Calculations on orthorhombic ordered MgSb₀.₅As₁.₅ [Cmc2₁] (at 2 GPa) with mBJ yield an electron effective mass of 0.44 electron masses.

Calculations on tetragonal BaAgSbO₄ [P4̄2c] with r2SCAN yield an electron effective mass of 0.49 electron masses.

Calculations on cubic Ge₂SnTiO₆ [Fm3̄m] with r2SCAN yield an electron effective mass of 0.31 electron masses.

Calculations on PbZnTe2 [R3m] with optB88-vdW yield an electron effective mass of 0.19 electron masses.

With BEEF-vdW, we obtain for trigonal PdTl₂F₆ [P3̄m1] an electron effective mass of 3.66 electron masses.

Calculations on tetragonal Au₂InAsSe₄ [I4̄] with mBJ yield an electron effective mass of 0.34 electron masses.

With r2SCAN, we obtain for tetragonal Cs₃Ag₂Cl₃IBr [I4̄m2] an electron effective mass of 0.39 electron masses.

Calculations on N [P-1] with PBEsol+D3 yield an electron effective mass of 1.42 electron masses.

Calculations on zircon LuVO₄ (+0.5% uniaxial strain along [110]) with HLE16 yield an electron effective mass of 1.63 electron masses.

Calculations on NaLiZnO2 [P3m1] with HSE06 yield an electron effective mass of 0.33 electron masses.

Calculations on orthorhombic ordered MgSe₀.₁₂₅Te₀.₈₇₅ [Pmm2] with HSE06 yield an electron effective mass of 0.21 electron masses.

Calculations on rhombohedral La₃Au₃Sb₂AsH₃ [R3] with WC yield an electron effective mass of 0.28 electron masses.

With PBEsol, we obtain for monoclinic BaMg₃Ge₈O₂₀ [Pm] an electron effective mass of 0.29 electron masses.

Calculations on trigonal W₃S₂Se₂Te₂ [P3m1] (at 0.5 GPa) with r2SCAN+D3(BJ) yield an electron effective mass of 0.60 electron masses.

With r2SCAN, we obtain for trigonal MgCdZn₄O₆ [P3m1] an electron effective mass of 0.21 electron masses.

Calculations on γ-TeO₂ (+4.5% shear strain between [010] and [100]) with LDA yield an electron effective mass of 0.70 electron masses.

With PBEsol, we obtain for tetragonal Cu₃Sc₃SiSe₈ [P4̄] an electron effective mass of 0.51 electron masses.

With PBEsol, we obtain for monoclinic RbSeO₂F [P2₁/m] (-1.6% biaxial strain in the (001) plane) (remark: doubtful) an electron effective mass of 0.98 electron masses.

With WC, we obtain for zinc-blende MgSe [F4̄3m] (+3.38% shear strain between [001] and [110]) an electron effective mass of 0.18 electron masses.

Calculations on rhombohedral PbTaNbV₂O₁₁ [R3m] with r2SCAN yield an electron effective mass of 0.94 electron masses.

With r2SCAN, we obtain for PtN2 [Pa-3] (+1.5% uniaxial strain along [001]) (remark: doubtful) an electron effective mass of 0.55 electron masses.

With HSE06, we obtain for monoclinic Sr₃WO₆ [C2/m] (+2% biaxial strain in the (010) plane) an electron effective mass of 0.92 electron masses.

With rev-vdW-DF2, we obtain for dimorphite (As₄S₃) (+1% biaxial strain in the (001) plane) an electron effective mass of 0.82 electron masses.

Calculations on an ultrathin sheet of AgAs₂BiSe₆ (on the lattice of AgP2BiSe6) with LDA yield an electron effective mass of 0.10 electron masses.